DFT results

Mo3Al (Pm-3n), Au impurity, element-rich limits at μi = μi(pure element) or where a vacancy formation energy reaches zero, other compounds neglected / PBEsol on r²SCAN geometries (remark: the same calculation in r2SCAN missed its lab check; this route is in doubt) / equilibrium activation energy of diffusion by Mo vacancies, from its most stable site (Mo-rich): 6.76 eV / equilibrium activation energy of diffusion by Mo vacancies, from its most stable site (Al-rich): 5.28 eV
Mo3Si (Pm-3n), Ca impurity, element-rich limits at μi = μi(pure element) or where a vacancy formation energy reaches zero, other compounds neglected / optB86b-vdW on r²SCAN geometries (remark: the same calculation in r2SCAN missed its lab check) / equilibrium activation energy of diffusion by Mo vacancies, from its most stable site (Mo-rich): 4.67 eV / equilibrium activation energy of diffusion by Mo vacancies, from its most stable site (Si-rich): 4.26 eV
MoC (P-6m2), Ir impurity, element-rich limits at μi = μi(pure element) or where a vacancy formation energy reaches zero, other compounds neglected / PBEsol on r²SCAN geometries (remark: the same calculation in r2SCAN missed its lab check) / equilibrium activation energy of diffusion by Mo vacancies, from its most stable site (Mo-rich): 9.43 eV / equilibrium activation energy of diffusion by Mo vacancies, from its most stable site (C-rich): 8.98 eV
MoP (P-6m2), Rh impurity, element-rich limits at μi = μi(pure element) or where a vacancy formation energy reaches zero, other compounds neglected / DFT-r2SCAN (remark: this method missed its lab check) / equilibrium activation energy of diffusion by Mo vacancies, from its most stable site (Mo-rich): 5.88 eV / equilibrium activation energy of diffusion by Mo vacancies, from its most stable site (P-rich): 4.46 eV
MoSi2 (I4/mmm), Nb impurity, element-rich limits at μi = μi(pure element) or where a vacancy formation energy reaches zero, other compounds neglected / DFT-r2SCAN (remark: this method missed its lab check; may not be converged with the cell's size; this route is in doubt) / equilibrium activation energy of diffusion by Mo vacancies, from its most stable site (Mo-rich): 10.34 eV / equilibrium activation energy of diffusion by Mo vacancies, from its most stable site (Si-rich): 8.93 eV
Mo2C (Pbcn), Nb impurity, element-rich limits at μi = μi(pure element) or where a vacancy formation energy reaches zero, other compounds neglected / optB86b-vdW on r²SCAN geometries (remark: the same calculation in r2SCAN missed its lab check) / equilibrium activation energy of diffusion by Mo vacancies, from its most stable site (Mo-rich): 5.33 eV / equilibrium activation energy of diffusion by Mo vacancies, from its most stable site (C-rich): 5.05 eV